DFT results

Crystal	System	Method	Remark	Result
a-InGaO (In:Ga = 1:5)	O atom (bonded to 1 In and 3 Ga; to 2 In and 1 Ga without the defect; 3.77 Å from the defect) at an O vacancy (charge +2; the missing O was bonded to 3 Ga; nearest metals Ga at 1.8 Å, Ga at 1.9 Å, Ga at 3.3 Å, Ga at 3.5 Å and Ga at 3.6 Å)	HSE06 on r2SCAN geometries	such values missed their lab check; a learned potential made the glass; includes a lasting rearrangement of the glass	¹⁷O quadrupolar coupling constant C_Q -3.64 MHz
the reaction N2H4* → NH2NH* + H* on Rh(111) precovered with 1.3 hfac per nm²	1.57 nm² cell, hfac: hexafluoroacetylacetonate	harmonic transition-state theory on r2SCAN+rVV10//rev-vdW-DF2	the same calculation in rev-vdW-DF2 missed its lab check on clean surfaces' barriers; any barrier to entering the layer is left out; the slab's lower magnetic state isn't used	log10(reaction probability per collision from the gas) at 300 °C, site blocking by the layer ignored 0.0